First-principles data

formula	case	theory	remark	in-plane infrared intensity Ix + Iy per cell [km/mol]
α-cristobalite SiO2(101) with 4.9 single silanols per nm²	band of the Si-O stretch of OH bonded to Hf and Si (one mode per cell) at the reacting site after the step Hf-O-H* + ZnEt2 → Hf-O-ZnEt* + C2H6 (earlier: HfCl4 binds at O-H and loses Cl as HCl, then H2O replaces the grafted group's Cl with OH, releasing HCl (three times)), 1.6 nm² cell	GGA-PBEsol	not checked against measurements; another conformer than in r2SCAN+rVV10; the product may have lower forms; rough, from few k-points	170